First-principles data

LAK ΔSCF on r2SCAN geometries predicts that an O atom (of a hydroxyl; neighbours Zn at 1.96 Å (which has 4 O), Zn at 2.10 Å (4 O), Zn at 2.20 Å (5 O); H at 0.966 Å; 0.97 Å from the defect) at interstitial H (charge -1; as a hydroxyl; nearest metals Zn at 2.5 Å, Zn at 2.5 Å, Zn at 2.7 Å, Zn at 3.2 Å and Zn at 3.6 Å) in low-density amorphous structure of InGaZnO4 at 5.53 grams per cubic centimetre (remark: a learned potential made the glass; it may ionize in a larger cell; metals trap two of the electrons, and in HSE06 such forms are almost never as stable as charge +1; includes a lasting rearrangement of the glass; without the cell's charged background, about 0.2 eV higher per unit of positive charge) has an O 1s XPS binding energy shift vs. the mean over O atoms in the defect-free film of 0.88 eV.
HSE06 ΔSCF predicts that the mean line of the regular O atoms inside the amorphous Al2O3 in a stack of a-Al2O3-coated a-In3GaZn2O8 (remark: one small model of the interface; includes this model's interface dipole) has a ΔE_B(O 1s) referenced to the average line position inside the a-In3GaZn2O8 layer of 0.91 eV.
PBEsol ΔSCF on r2SCAN geometries predicts that an O atom (bonded to 1 Ti at 1.79 Å and 2 Al at 1.93 to 1.97 Å; 3.0 Å from the defect's centre; 1.9 Å into the amorphous Al2O3 from the electrode's outer plane) at O on N's site (in the electrode's outer plane) in a stack of TiN(001)/a-Al2O3/TiN(001) MIM structure with 5.2 added oxygen atoms per nm² (remark: atoms' shifts narrowly missed their lab check; one small model of the interface; the stack has a lower, rebuilt form; the shift's zero is unsure by a few tenths of an eV) has an E_B(O 1s) − ⟨E_B⟩(O 1s in defect-free amorphous Al2O3, 3–5.5 Å from the metal) of -0.65 eV, an initial-state part of the O 1s XPS chemical shift, measured from the mean line position 3–5.5 Å away from the metal in amorphous Al2O3 with the defect absent of 0.55 eV and a final-state component of the O 1s CLS vs. the mean line in defect-free a-Al2O3 at 3–5.5 Å from the metal of -1.20 eV.
PBEsol ΔSCF on r2SCAN geometries gives Si replacing Ga in beta-gallium sesquioxide (charge +1, on the Ga site with 4 O at 1.84 to 1.87 Å, atom: O with 1 Si at 1.66 Å and 1 Ga at 2.07 Å, 1.7 Å from the defect) (remark: such values missed their lab check) an O 1s binding energy shift with respect to the corresponding site in the pristine bulk of 0.62 eV and an O 1s core-level binding energy shift relative to the average over O sites in the perfect crystal of 0.73 eV.
LAK ΔSCF on r2SCAN geometries predicts that an O atom (neighbours Zn at 1.99 Å (which has 4 O), In at 2.13 Å (6 O), In at 2.21 Å (5 O), In at 2.31 Å (6 O)) in amorphous In-Ga-Zn oxide (In:Ga:Zn = 5:1:3) (defect-free, quenched sample 2) (remark: not checked against measurements; a learned potential made the glass) has an O 1s XPS binding energy shift vs. the mean over O atoms in the defect-free film of -0.28 eV.
r2SCAN ΔSCF on r2SCAN+rVV10 geometries gives an O atom (in C3H7AlO; bonded to C and Al; accepting an H bond from O) of the adsorbed product of the step O-H* + O-AlMe(OiPr)* → (O)2Al(OiPr)* + CH4 (earlier: AlMe2(OiPr) monomer binds at O-H and loses Me as CH4) on a-SiO2 functionalized with OH at 4.1 groups/nm² (adsorbate coverage of 0.69 per nm²) (remark: not checked against measurements; one small patch, and a learned potential made the glass; the surface is metastable, as it has a lower form; the product may have lower forms) a chemical shift ΔE_b of the O 1s photoelectron line, taking O attached to C and Al in gas-phase AlMe₂(OiPr) as zero of 0.71 eV, an initial-state part of the O 1s shift (relative to O bonded to C and Al in gaseous AlMe2(OiPr)) of 1.25 eV and a final-state (screening) part of the O 1s shift (relative to O bonded to C and Al in gaseous AlMe2(OiPr)) of -0.54 eV.
LAK ΔSCF on r2SCAN geometries predicts that an O atom (of a hydroxyl; neighbours Zn at 1.90 Å (which has 4 O), Zn at 2.05 Å (4 O); H at 1.007 Å; 1.01 Å from the defect) at interstitial H (charge -1; as a hydroxyl; nearest metals Zn at 2.3 Å, Zn at 2.4 Å, Zn at 2.5 Å, In at 2.8 Å and Zn at 3.0 Å) in amorphous In-Zn mixed oxide with a molar In-to-Zn ratio of 1:2 (remark: a learned potential made the glass; metals trap two of the electrons, and in HSE06 such forms are almost never as stable as charge +1; without the cell's charged background, about 0.2 eV higher per unit of positive charge) has an O 1s XPS binding energy shift vs. the mean over O atoms in the defect-free film of 0.77 eV.
PBEsol ΔSCF on r2SCAN+rVV10 geometries gives an O atom (in C2H7HfO3; bonded to C and Hf, and to Hf of the surface; one of 2 alike) of the adsorbed product of the step O-Hf(OMe)3* + H2O → O-Hf(OH)(OMe)2* + MeOH (earlier: Hf(OMe)4 monomer binds at O-H and loses OMe as MeOH) on hydroxylated (-111) surface of monoclinic HfO2 with 2.3 terminal and 2.3 bridging OH groups per nm² (adsorbate coverage of 0.76 per nm²) (remark: not checked against measurements; the product may have lower forms) an O 1s core-level shift (CLS) from the O with bonded neighbors C and Hf in an isolated Hf(OMe)4 molecule of 0.02 eV.